Computed values

With RPBE//rev-vdW-DF2, we obtain for the dissociation of adsorbed CH₃CH₂CH₂CH₃ into adsorbed CH₃CH₂CH₂CH₂ and H on Ru(0001) (remark: the reactant is unbound in this method, so this means little) an activation energy from the adsorbed reactant of 0.88 eV.

Calculations on the reaction MoNF2* → MoF2* + N* on Mo/N-terminated β-Mo2N(001) with RPBE//rev-vdW-DF2 (remark: the saddle has no imaginary mode on a rigid slab; the barrier may be too low, as DFT didn't follow the whole path) yield an activation energy from the adsorbed reactant of 1.31 eV.

With optB88-vdW//rev-vdW-DF2, we obtain for the reaction BH2Cl* → BH2* + Cl* on Mo(110) (remark: the same calculation in rev-vdW-DF2 missed its lab check; the saddle has no imaginary mode on a rigid slab) an activation energy from the adsorbed reactant of 0.14 eV and a transition-state energy relative to the gas-phase reactant of -2.47 eV.

Calculations on CH₃CNC(ads) → CH₃C(ads) + CN(ads) on δ-Ni₂Si(100) with Ni termination, axes b < a < c with RPBE//rev-vdW-DF2 yield an activation energy from the adsorbed reactant of 0.74 eV.

With rev-vdW-DF2, we obtain for the reaction Co(acac)2* → Co(acac)* + acac* on Al/Co-terminated CoAl(110) precovered with 5.0 CH3 per nm² (1.6 nm² cell, acac: acetylacetonate) (remark: this method missed its lab check on clean surfaces' barriers; the layer rearranges into a higher form than its reference, and a lower one may exist; getting through the layer probably has a higher barrier; only an estimate, as no saddle converged) an activation energy from the adsorbed reactant of 0.44 eV and a transition-state energy relative to the gas-phase reactant of -0.59 eV.

Calculations on dissociation of adsorbed AlCl₂I into AlClI* and Cl* on Al-terminated θ-CuAl₂(001) with RPBE//rev-vdW-DF2 yield an activation energy from the adsorbed reactant of 0.35 eV and a transition-state energy relative to the gas-phase reactant of -0.88 eV.

Calculations on cleavage of a bond to H in SiHOCH(CH₂N(CH₃)₂)(CH₃)* forming SiOCH(CH₂N(CH₃)₂)(CH₃)* and H* on copper (111) with rev-vdW-DF2 (remark: this method missed its lab check; a lower path, on which other bonds change too, may exist) yield an activation energy from the adsorbed reactant of 0.54 eV.

Calculations on the reaction CF3C(O)2CHC(CF3)O* → hfac* + O* on Ir(211) (hfac: hexafluoroacetylacetonate) with optB88-vdW//rev-vdW-DF2 (remark: the same calculation in rev-vdW-DF2 missed its lab check) yield an activation energy from the adsorbed reactant of 0.89 eV.

Calculations on the reaction CH2C(CH2)NC* → CH2CCH2* + CN* on Ni/Si-terminated NiSi(111) with rev-vdW-DF2 (remark: this method missed its lab check) yield an activation energy from the adsorbed reactant of 0.86 eV.

With r2SCAN+rVV10//rev-vdW-DF2, we obtain for CH₂CH* → C₂H₂* + H* on the Si-terminated C54-TiSi₂(111) surface (remark: the same calculation in rev-vdW-DF2 missed its lab check) an activation energy from the adsorbed reactant of 0.73 eV.

With optB88-vdW//rev-vdW-DF2, we obtain for the ligand detachment step [Al(CH₃CH(CH₂)CH₃)(Me-amd)]_ad → [Al(CH₃CH(CH₂)CH₃)]_ad + [Me-amd]_ad on the Al/Ni-terminated NiAl(110) slab (Me-amd: N,N'-dimethylacetamidinate) (remark: the same calculation in rev-vdW-DF2 missed its lab check; the saddle has no imaginary mode on a rigid slab) an activation energy from the adsorbed reactant of 0.69 eV.

Calculations on breakdown of Ti(HBr)(NH₂) already adsorbed on N/Ti-terminated TiN(100) into Ti(NH₂)* and HBr* with optB88-vdW//rev-vdW-DF2 (remark: the same calculation in rev-vdW-DF2 missed its lab check; freeing the products takes more than this barrier; a reactant or product has no intact minimum) yield an activation energy from the adsorbed reactant of 0.49 eV.